DFT results

| Compound | Space group | Case | Method | Remark | Result |
|---|---|---|---|---|---|
| amorphous In-Zn-O with In:Zn = 5:1 | - | In atom (bonded to 5 O; 2.98 Å from the defect) at interstitial H (charge +1; as a hydroxyl; nearest metals In at 2.6 Å, In at 2.7 Å, In at 2.8 Å, In at 2.9 Å and In at 3.0 Å) | r²SCAN | such values missed their lab check, which had only other elements; a learned potential made the glass | ¹¹⁵In NMR quadrupolar coupling parameter C_Q -249 MHz; asymmetry η_Q of the quadrupole coupling tensor 0.63 |
| alpha-Al2O3 | R-3c, #167 | point defect P_Al, charge -2, C3 symmetry, atom: the defect's P, with 3 O as neighbours | HSE06 at r2SCAN's lattice | - | Einstein frequency along the stiffest axis (all other atoms fixed) 400 cm⁻¹ |
| bilayer with ZrS2 below and ZrSSe above, AbC BaC stacking, ZrSSe layered S-Zr-Se from the bottom | - | site order bottom to top, uppercase = anion, coherently strained layers | optB86b-vdW | not checked against measurements | potential step ΔV (upper minus lower vacuum) -42.6 mV; rigid-layer shear (C) mode frequency 15.6 cm⁻¹; interlayer breathing frequency ω_LB in the rigid-layer model 37.3 cm⁻¹ |
| isolated slab with 6 metal-atom layers built from bulk P42/nmc ZrO2 in the (101) orientation | - | indexed on a 3.6 × 3.6 × 5.2 Å cell, with 2 H2O taken up on each face, doped with 1 Si for Zr per 45 Å² cell, dopants in the second cation layer | r2SCAN+rVV10 | not checked against measurements | solution energy with α-cristobalite consumed and monoclinic ZrO2 released 0.571 eV per Si |
| reaction MoH2Cp2* → MoHCp2* + H* on Mo(110) | - | - | rev-vdW-DF2 | this method missed its lab check; an adsorbate's ring lies on the surface, and has nearly left its metal; it probably has a faster way to split | reaction barrier measured from the adsorbed reactant 0.12 eV |
| missing indium atom near the interface of In0.5Ga0.5As coherently grown on InP(001) | - | depth in InP = 0.8 Å relative to interface 1, first-shell neighbours 2×As, 2×P | HISS | one site in one model; a metastable level in HSE06; a broken-symmetry spin state; the same calculation in HSE06 missed its lab check | E_t − E_v (-1/-2), In0.5Ga0.5As 0.47 eV |
| TiSi2 | Cmcm, #63 | vacancy-mediated migration of Be, on the Si site, paired with a V_Si, axes a < c < b | PBEsol on r2SCAN geometries | not checked against measurements; activation energies built on it missed their lab check | migration barrier within the (010) plane 0.96 eV; upper limit on the migration energy for diffusion in all three dimensions 1.73 eV; peak energy of the highest impurity–vacancy exchange step, measured from the most strongly bound impurity–vacancy pair 0.96 eV |
| an N vacancy with added H near the interface of SiO2 on GaN(1-100) | - | 0.5 Å into the GaN from interface 1 | HISS | one site in one model; the defect moves or rebonds away from this site; includes a wider rearrangement of the stack; the passivant doesn't stay bonded at the defect; its depth differs with its charge; not checked against measurements | binding energy with respect to free atomic hydrogen (positive if favorable) for a Fermi level at the GaN valence band edge 3.26 eV |
| bare Cu(100) | - | band of the antisymmetric C-H stretch of CH3 bonded to N (2 modes per cell) at the reacting site after the step SiMe3(NMe2) → SiMe3* + NMe2*, 1.0 nm² cell | r2SCAN+rVV10 | not checked against measurements; the product may have lower forms | I_IR per cell (E ⊥ surface) 1.2 km/mol |
| a-In–Ga–Zn–O with cation ratio In:Ga:Zn = 3:1:2 | - | O atom (bonded to 2 In and 2 Zn; 2.78 Å from the defect) at an O vacancy with one H 4.0 Å away (charge -1; as H on metal; the missing O was bonded to 2 In and 2 Zn; the metals nearest to the vacant site are In at 1.3 Å, In at 1.7 Å, In at 2.8 Å, Zn at 3.8 Å and Ga at 3.8 Å) | LAK on r2SCAN geometries | such values missed their lab check; a learned potential made the glass; metals trap two of the electrons, and in HSE06 such forms are almost never as stable as charge +1 | C_Q(¹⁷O) 0.74 MHz |
| Si(100)-(2×1), with one OH and one H on each dimer, and every OH on the same side of the row | - | N atom (in C16H41HfN4; bonded to H, 2 C and Hf) of reacted Hf(NEt2)4 (turned into C16H41HfN4 (with H from the slab, on O)), coverage 0.42 per nm² | r2SCAN ΔSCF on r2SCAN+rVV10 geometries | not checked against measurements; the surface is metastable, as it has a lower form; other products may be lower | ΔBE N 1s vs. TDEAH(g), N bonded to 2 C and Hf 1.58 eV; initial-state part of the N 1s shift (relative to N bonded to 2 C and Hf in gaseous Hf(NEt2)4) 2.14 eV; final-state (screening) part of the N 1s shift (relative to N bonded to 2 C and Hf in gaseous Hf(NEt2)4) -0.56 eV |
| cubic BN (F-43m) with Cd on 6.25% of the B sites (5.3×10²¹ cm⁻³) | - | periodic array of neutral dopants, at the undoped r2SCAN lattice, site symmetry -43m | r²SCAN | not checked against measurements | average first-shell distance around cadmium 1.927 angstrom; Cd off-center displacement 0.00 angstrom; total magnetization per dopant atom 1 Bohr magnetons; average bond length of the replaced host atom before doping 1.563 angstrom |
| anatase-phase TiO2 in which 1 In and 1 Sb replace Ti atoms in a cell of 16 formula units | - | most stable arrangement identified, P1 cell fully relaxed at 0 GPa, ideal anatase axis convention with a ≤ b | GGA-PBEsol | the same calculation in r2SCAN+rVV10 missed its lab check; functionals disagree on whether it's polar; the cell is polar, so this may be a frozen ferroelectric's response | soft-mode frequency along the a axis 109 cm⁻¹; frequency of the b-polarised soft phonon 231 cm⁻¹; frequency of the soft mode polarized along c 302 cm⁻¹; fractional soft-mode contribution to ε_ion along a 0.10; soft-mode share of the b-axis lattice permittivity 0.35; soft-mode fraction of the ionic dielectric tensor component ε_ion,cc 0.26 |
| PtF6 + N2H4 → Pt(NH2NH)F5 + HF protolysis transition state in the gas phase | - | on the triplet surface | ωB97X-D3(BJ) | - | breaking Pt–F bond length 2.57 angstrom; Mayer bond order of the breaking Pt–F bond 0.18; breaking H–N bond length 1.58 angstrom; Mayer bond order of the breaking H–N bond 0.12; r(Pt–N) for the bond being formed 2.73 angstrom; Mayer bond order of the forming Pt-N bond 0.27 |
| one Pt adatom on strained Co(0001) (ε_xx = ε_yy = +1.5%) | - | - | transition-state theory on RPBE | not checked against measurements | per-path rate constant for hopping in the lowest-barrier direction at 25 °C 3.3e+09 s⁻¹; per-path rate constant for hopping in the lowest-barrier direction at 100 °C 1.1e+10 s⁻¹; per-path rate constant for hopping in the lowest-barrier direction at 250 °C 4.7e+10 s⁻¹ |
| WN | Pm-3m, #221 | point defect Ga_i | r²SCAN | - | partial charge on gallium from Bader analysis 1.79 e; Ga site moment, m(Ga) 0 Bohr magnetons; trace of the relaxation volume tensor 8.9 Å3; d_min(Ga-N) 2.02 angstrom |
| a-In–Ga–Zn–O with cation ratio In:Ga:Zn = 1:3:2 | - | Ga atom (neighbours O at 1.86, 1.87 and 1.89 Å; H at 1.60 Å; nearest metal Zn at 2.92 Å; 1.6 Å from the defect) at an O vacancy holding one H (charge -1; as H on metal; the missing O was bonded to 2 Ga and 2 Zn; nearest metals Ga at 1.8 Å, Zn at 2.2 Å, Ga at 2.4 Å, Zn at 3.3 Å and Ga at 3.6 Å) | HSE06 ΔSCF on r2SCAN geometries | not checked against measurements; a learned potential made the glass; metals trap two of the electrons, and in HSE06 such forms are almost never as stable as charge +1; without the cell's charged background, about 0.2 eV higher per unit of positive charge | gallium 2p core-level binding energy minus its mean value in the film without defects 0.19 eV |
| H transfer to the surface (SiH3Cl* → SiH2Cl* + H*) on the Si-terminated NbSi2(10-12) slab with a preadsorbed Cl layer of 9.1 atoms nm⁻² | - | periodic surface cell of 1.53 square nanometres | RPBE//rev-vdW-DF2 | the layer has a lower arrangement that the search missed; the surface itself rearranges; counts from the reactant's rearranged layer; the top may be too high, as its layer is in a higher form than the reactant's; the search may have missed a lower arrangement of the layer; may include a further rebuilding of the surface; the barrier may be far too high, as the top wasn't joined to the reactant; no saddle, as the path falls straight to the products | energy of the highest point on the proposed path relative to the gas-phase reactant 1.17 eV |
| O-terminated IrO2(100) / HfO2 (001) (monoclinic, space group P21/c) / O-terminated IrO2(100) capacitor with shorted electrodes | - | 8 cation planes thick, clamped to the polar phase's lattice, twofold axis a along the polar phase's long axis, rutile IrO2 strained to fit the film, abrupt single-domain model | RPBE on r2SCAN+rVV10 geometries | not checked against measurements; the electrode is strained by up to 5.1%; an electrode reconstructed; the reference film became distorted at an interface | change in the capacitor's total energy on going from the polar film to this phase -38 meV per formula unit; contribution of both interfaces and the field to the energy difference from the polar capacitor 0.38 J m-2 |
| TiRu | Pm-3m, #221 | solute Sb atoms, chemical potentials bounded by the elemental phases or spontaneous vacancy formation, competing compounds not considered | optB86b-vdW on r2SCAN geometries | the same calculation in r2SCAN missed its lab check | equilibrium activation energy Q for diffusion via Ti vacancies in the Ru-rich limit, measured from its lowest-energy site 4.36 eV; equilibrium activation energy for diffusion by the Ti vacancy mechanism, relative to its most stable site (Ti-rich limit) 6.46 eV |
| ZnO:Lu (P6₃mc) with [Lu] = 5.9×10²⁰ cm⁻³ (1.39% of Zn sites) | - | periodic charge-neutral doping, pristine r2SCAN lattice constants, SOC not included | r²SCAN | not checked against measurements | ε_F − ε_c for the undoped host with a jellium background at matched electron concentration 0.872 eV |
| clean AlN(10-10) | - | Cl atom (in Cl3Ti; bonded to Ti, and to Al of the surface; Cl-Ti 2.49 Å, Cl-surface Al 2.27 Å) of the adsorbed product of the step TiCl4 → TiCl3* + Cl*, surface coverage 1.08 nm⁻² | r2SCAN+rVV10 | the product may have lower forms | height h above the top non-H atom of the adsorbate-free slab 2.0 angstrom |
| homogeneous gas-phase protolytic reaction between Mo(OH)2Cl3 and H2O producing Mo(OH)3Cl2 and HCl | - | - | ωB97X-D3(BJ) | - | length of the new molybdenum–oxygen bond in the first reaction product 1.85 angstrom; first-product Mayer bond order for the newly created Mo–O bond 1.11; Hirshfeld charge q(Mo) in the first product 0.87 e; distance between the newly bonded H and Cl atoms in the second product 1.28 angstrom; Mayer's bond order for the new hydrogen-chlorine bond in the second-listed product 0.99 |
| monoclinic ZrO2 | P21/c, #14 | point defect Ga_Zr, charge 0, spin 1/2, about C1 symmetry, nucleus: O with 3 Zr at 2.05 to 2.20 Å, 2.73 Å from the atom with the most spin | HSE06 | a lower, rearranged state exists; the sign means little, as η is near 1 | oxygen-17 quadrupole coupling constant (QCC) -1.18 MHz; asymmetry of the EFG tensor 0.98 |
| tetragonal TiSrO3 | - | point defect Ir_Ti, spin magnetic moments of 2 and 1 μB in charge states +1 and 0, respectively | HISS | depends on the cell's size; may include a distortion of the host itself | configuration coordinate displacement ΔQ for the +1/0 transition 1.67 amu^½ Å; maximum ionic displacement between the +1 and 0 charge states 0.10 angstrom |
| Ti5Si3 | P63/mcm, #193 | V_Si–H complex | RPBE on rescaled r2SCAN geometries | not checked against measurements | common logarithm of the vacancy content per matrix atom that puts half of the H in H–vacancy complexes at 100 °C -5.6; common logarithm of the vacancy content per matrix atom that puts half of the H in H–vacancy complexes at 400 °C -3.5; common logarithm of the vacancy content per matrix atom that puts half of the H in H–vacancy complexes at 800 °C -2.5 |
| InAs | F-43m, #216 | constant hydrostatic P = 8 GPa, tension ∥ [100], other σ_ij relaxed, σ and ε referenced to the state under P alone | r²SCAN | - | enthalpy change ΔH at a tensile strain of 1% 0.4 meV/atom; enthalpy change ΔH at a tensile strain of 2.5% 2.4 meV/atom; enthalpy change ΔH at a tensile strain of 5% 10.2 meV/atom; enthalpy change ΔH at a tensile strain of 7.5% 23.9 meV/atom; enthalpy change ΔH at a tensile strain of 10% 44.0 meV/atom; enthalpy change ΔH at a tensile strain of 12.5% 70.6 meV/atom |
| 4H-SiC | P63mc | Cl on C's site, 4H polytype, hexagonal (h) C site, charge -1, no free-carrier scattering, 1e20 defects/cm³ | r2SCAN + T-matrix and Boltzmann transport | this method missed its lab check on dopants that give free carriers; the defect's scattering is probably a little low | avg. phonon-defect scattering rate (ΔIFC only, f = 2 THz) 0.13 ns⁻¹; avg. phonon-defect scattering rate (ΔIFC only, f = 3 THz) 0.89 ns⁻¹; avg. phonon-defect scattering rate (ΔIFC only, f = 4 THz) 3.7 ns⁻¹; avg. phonon-defect scattering rate (ΔIFC only, f = 6 THz) 36 ns⁻¹; avg. phonon-defect scattering rate (ΔIFC only, f = 8 THz) 160 ns⁻¹; avg. phonon-defect scattering rate (ΔIFC only, f = 12 THz) 140 ns⁻¹ |
| Si0.5Ge0.5(100)-(2×1), with one Cl on each dimer atom | - | etch step (*Ge)(*Si)SiCl2 + HCl(g) → (*Ge)SiCl3 + *SiH (HCl breaking the Si-Si back bond; once the site has reacted with 1 HCl), 1.22 nm² cell | r2SCAN+rVV10 | includes the strain of a crowded layer; one random arrangement of the alloy; other bonds change too | out-of-plane dipole change per cell with the reaction products still adsorbed (relative to the surface before reaction, positive outwards) 0.05 e Å |
| hydroxylated rutile-phase SnO2(110) with 4.7 on-top OH and 4.7 bridging OH per square nanometre | - | Si atom (in SiH3; bonded to 3 H, and to O of the surface) of the adsorbed product of the step O-H* + SiH3(NiPr2) → O-SiH3* + HNiPr2, surface coverage 0.78 nm⁻² | r2SCAN ΔSCF on r2SCAN+rVV10 geometries | its lab check passed, but had no case like this; the product may have lower forms | Si 2p3/2 core-level binding energy (CLBE, from the surface's pre-adsorption vacuum level, aligned to one measured peak) 106.11 eV |
| the gas-phase silylation Cu(dmap)2 + Si2H6 → Cu(SiH3)(dmap) + SiH3OCH(CH2N(CH3)2)(CH3) | - | dmap: 1-dimethylamino-2-propoxide | ωB97X-D3(BJ) | - | S(TS) − S(separated reactants) at 298 K and 1 bar on the doublet spin surface -193.8 J/(mol K); ΔZPVE from the separated reactants to the doublet TS 10.7 kJ mol⁻¹ |
| zinc-blende GaP | - | diffusion of interstitial Zn, path: the lowest for long-range travel, charge 0 | HSE06 | a rival form or path lies close; not checked against measurements | minimum eigenvalue of ΔP_ij = P_ij(saddle) − ⟨P_ij(ground state)⟩, averaged over orientations, P being the elastic dipole tensor (positive for expansion) -4.2 eV; intermediate principal component of the activation elastic dipole, saddle point minus orientation-averaged ground state (positive if it expands the crystal) -0.4 eV; max. principal value of the migration dipole tensor, transition state minus orientational average of the ground state (> 0 for expansion) 2.2 eV |